First-principles data

Compound & Space group & Method & Volume [Å³/atom] \\
\hline
ZrTaC2 & P-3m1 & HSEsol & 11.7 \\